Calculated properties

Formula	Space group	Case	Functional	Remark	Result
rock-salt indium monoselenide	-	Ru on the In site, 1 out of 16	r²SCAN	-	DOS near E_F (about ±0.4 eV) 0.373 states/eV per atom
Ru₄SeCl₉Br₂	P1	pair in the middle configuration	HSE06+D3(BJ)	-	DOS near E_F (about ±0.4 eV) 0.227 states/eV per atom
tantalum molybdenum vanadium selenide Ta₃MoVSe₁₀	R3m	neutral Mo-on-Se antisite (site 9 of 10), cell size N_atoms = 45	LDA	-	DOS near E_F (about ±0.4 eV) 0.504 states/eV per atom; spin polarisation of the electronic states near the Fermi level -3.78 %; total spin magnetic moment of the cell 2.107 Bohr magnetons; largest atomic spin magnetic moment 0.788 Bohr magnetons
strontium palladium aluminum silicide Sr₂Pd₃AlSi₄	P-4m2	-	optB88-vdW	-	DOS near E_F (about ±0.4 eV) 0.379 states/eV per atom
NiAl₂Ru₂ intermetallic	P4/m	-	PBEsol	-	DOS near E_F (about ±0.4 eV) 0.658 states/eV per atom
HfTiAl2	P4/mmm	neutral H interstitial, 32-atom cell	HSE06	-	DOS near E_F (about ±0.4 eV) 0.519 states/eV per atom
Nb4Mn6SiGe	P-3m1	-	LDA	-	DOS near E_F (about ±0.4 eV) 1.175 states/eV per atom; spin polarisation of the electronic states near the Fermi level 39.97 %; largest atomic spin magnetic moment 0.971 Bohr magnetons
Ta2Se	P4/nmm	-	vdW-DF-cx	-	DOS near E_F (about ±0.4 eV) 0.588 states/eV per atom
Mg₁₄MnBi intermetallic	P-6m2	neutral Mn-on-Mg antisite (next to 12 Mg), cell size N_atoms = 32	r²SCAN	-	DOS near E_F (about ±0.4 eV) 0.442 states/eV per atom; spin polarisation of the electronic states near the Fermi level -16.45 %; total spin magnetic moment of the cell 11.45 Bohr magnetons; largest atomic spin magnetic moment 4.380 Bohr magnetons
CaMg3Al8	P3m1	Sn substituting for Al (site 4 of 4), 1 in 24	r2SCAN+SOC	-	DOS near E_F (about ±0.4 eV) 0.404 states/eV per atom
Hf₂Pt₉Bi intermetallic	P4/mmm	neutral Hf-on-Pt antisite (site 3 of 4), cell size N_atoms = 24	PBEsol	-	DOS near E_F (about ±0.4 eV) 0.488 states/eV per atom
VTe5	-	Br substituting for Te (6-fold site) in a sheet, 1 in 30	PBEsol	-	DOS near E_F (about ±0.4 eV) 0.424 states/eV per atom; spin polarisation of the electronic states near the Fermi level 42.30 %; total spin magnetic moment of the cell 5.918 Bohr magnetons; largest atomic spin magnetic moment 1.195 Bohr magnetons
barium copper phosphide BaCu₄P₂	R-3m	Cd on the Cu site (6-fold site), 1 out of 16	HSE06	-	DOS near E_F (about ±0.4 eV) 0.144 states/eV per atom
Ta₂NbGa₂ intermetallic	P4/mbm	Ti on the Ta site, 1 out of 12	mBEEF	doubtful: the cell isn't fully relaxed	DOS near E_F (about ±0.4 eV) 0.402 states/eV per atom
Au₄Ag₂Cd₃ intermetallic	C2/m	-	LDA	-	DOS near E_F (about ±0.4 eV) 0.320 states/eV per atom
hafnium zirconium vanadium selenide Hf₂ZrV₂Se₁₀	C2/m	-	vdW-DF2	-	DOS near E_F (about ±0.4 eV) 0.489 states/eV per atom; spin polarisation of the electronic states near the Fermi level 69.85 %; largest atomic spin magnetic moment 1.348 Bohr magnetons
ZrPt₆Zn₅ intermetallic	C2/m	neutral Zr-on-Pt antisite (next to 4 Pt, 7 Zn and 1 Zr), cell size N_atoms = 36	PBEsol	-	DOS near E_F (about ±0.4 eV) 0.317 states/eV per atom
strontium titanium oxide Sr₃Ti₂O₆	I4/mmm	-	HSE12s+SOC	-	DOS near E_F (about ±0.4 eV) 0.140 states/eV per atom
FeIr₂Zn intermetallic	P4/mmm	-	MS-B86bl	-	DOS near E_F (about ±0.4 eV) 0.735 states/eV per atom; largest atomic spin magnetic moment 2.624 Bohr magnetons
tungsten (W)	Pm-3n	Pb at a substitutional site (12-fold site), 1 out of 32	r2SCAN+SOC	-	DOS near E_F (about ±0.4 eV) 0.489 states/eV per atom
Pt₅AlSn intermetallic	P4/mmm	neutral Pt vacancy (11-fold site), cell size N_atoms = 28	PBEsol	-	DOS near E_F (about ±0.4 eV) 0.503 states/eV per atom
calcium nickel oxide CaNi₂O₅	Pmmn	-	MS-PBEl	-	DOS near E_F (about ±0.4 eV) 0.175 states/eV per atom; spin polarisation of the electronic states near the Fermi level 54.83 %; largest atomic spin magnetic moment 0.821 Bohr magnetons
titanium germanide Ti₂Ge	I4/mcm	-	HSE06	-	DOS near E_F (about ±0.4 eV) 0.370 states/eV per atom
uranium molybdenum carbide UMoC₂	Pnma	-	PBEsol+D3(BJ)-ATM+SOC	-	DOS near E_F (about ±0.4 eV) 0.986 states/eV per atom